Crystal, Symmetry, Case, Method, Remark, Formation energy [eV]
MgZnSn₂O₆ (magnesium zinc tin oxide), R3, "neutral Zn interstitial (Znᵢ), pure-element reservoirs, 40-atom supercell", WC, doubtful: it includes the strain energy of another functional's geometry, 3.0